Computed values

crystal, space group, theory, density of states within about 0.4 eV of the Fermi energy [states/eV per atom]
orthorhombic B4Ta3, No. 71, HSEsol, 0.227